Calculated properties

| formula | system | theory | remark | result |
|---|---|---|---|---|
| Al2O3(0001) (α phase, clean surface) | C atom (bonded to 3 H and C) of intact adsorbed acetic acid, surface coverage 0.73 nm⁻² | HSE06 ΔSCF on r2SCAN+rVV10 geometries | not checked against measurements; at best metastable, as a reacted form is lower | core-level C 1s binding-energy shift (relative to C bonded to 3 H and C in gaseous AcOH) -0.35 eV |
| MoF6 on an isolated h-BN monolayer (no support) | adsorbed as the whole molecule, 0.74 per square nanometre | r2SCAN+rVV10 | - | shortest nonbonded distance from adsorbate Mo to surface B 3.93 Å; largest change in Mo-F bond length on adsorption 0.004 Å |
| low quartz (SiO2) | C-for-O substitution adjacent to a Mg-for-Si substitution, charge -1, spin 1/2, about C1 symmetry, nucleus: O with 1 C at 1.40 Å and 1 Si at 1.60 Å, 1.4 Å from the atom with the most spin | DD-PBE0 on HSE06 geometries | - | isotropic ¹⁷O hyperfine coupling a -13.9 MHz; axial ¹⁷O hyperfine coupling b (A∥ = a + 2b) -15.8 MHz; quadrupole coupling eQVzz/h of ¹⁷O -9.79 MHz; net spin on the atom (in its Voronoi cell) 0.087 electrons |
| gas-phase reaction Ga(NMe2)3 → Ga(NMe2)2 + NMe2 | - | a collision-limit estimate on CCSD(T)//PBE0-D3(BJ) | not checked against measurements | log10 of an upper bound on the high-pressure rate constant in s⁻¹ (200 °C) -14.8; log10 of an upper bound on the high-pressure rate constant in s⁻¹ (300 °C) -8.7; log10 of an upper bound on the high-pressure rate constant in s⁻¹ (400 °C) -4.4 |